Calculated properties

We ran PBEsol on Ag$_{5}$Cu$_{3}$ [Pmm2] and found that its formation enthalpy is 0.06 eV atom⁻¹. We ran r2SCAN on HfNbAg [P4/nmm] and found that its formation enthalpy is -0.08 eV atom⁻¹.